r2SCAN+rVV10 gives Sr2MnAuTe2F3 [R-3m] a largest atomic moment of 4.26 μB, a magnetisation of 0.00 T and a lead of parallel spins over the best other order of -109 meV per magnetic atom.
r²SCAN predicts that Ir6Ho2B [Fm-3m] has a density of 18.18 g/cm³ and a states at Fermi level of 0.395 per eV per atom.
r²SCAN predicts that InAuZn2O4 [R-3m] has a volume of 13 Å³/atom.
r2SCAN+U predicts that V2SF4 [P4/nmm] has a density of 3.29 g/cm³ and an energy above competing phases of 152 meV/atom.
r²SCAN predicts that Ga2Sc3LiH4 [P4/mmm] has a bulk modulus of 80 GPa.
r²SCAN gives Zr2Cu2O5 [Immm] a formation energy of -2.5 eV/atom.
r²SCAN predicts that TaNiN2 [C2/m] has a formation energy of -0.6 eV/atom.
r²SCAN gives Hf2Se3 [Cc] a bulk modulus of 74 GPa.
r²SCAN gives the (10-1) surface of Mn8Ca5Sr3O24 [Pm] (remark: may be polar) a surface energy of 1.4 J/m2.
r2SCAN+rVV10 predicts that BiSr2Ba2SbTe [Pmc2_1] has a formation energy of -1.4 eV/atom.
r2SCAN+U predicts that NbNi3O6 [P-1] has a formation energy of -1.8 eV/atom.
r2SCAN+U predicts that Ge2VO6 [C2/c] has a formation energy of -2.0 eV/atom.